* Co₂B (P6₃/mmc, hexagonal): PBEsol+DMFT largest local d moment surviving at long times in the paramagnet 0.415 μB, largest instantaneous d-shell magnetic moment 1.478 μB, mass enhancement factor 1.752
* ordered Zn₀.₅Cd₀.₅Sn₂O₃ (Pm, monoclinic): r²SCAN formation energy per atom -1.29 eV atom⁻¹
* NiNbTa (P4/nmm, tetragonal), using the TaNbPd cell parameters: LAK density of states within about 0.2 eV of the Fermi energy 1.000 states/eV per atom
* HgCd₂S₂Se (Imm2, orthorhombic): vdW-DF (remark: without LO-TO splitting) highest-frequency Γ mode without LO–TO splitting 257 1/cm